Calculated properties

According to hybrid DFT (HSE06), calcite-type InBO3 (R-3c, #167) has a calculated least direct gap of 5.28 eV.

At the hybrid DFT (HSE06) level, NbO2I (P2_1/m, #11) shows a calculated least direct gap of 1.97 eV.

At the hybrid DFT (HSE06) level, SnF4 (I4/mmm, #139) shows a calculated least direct gap of 5.86 eV.

At the hybrid DFT (HSE06) level, ThBrF3 (Pnma, #62) shows a calculated least direct gap of 5.09 eV.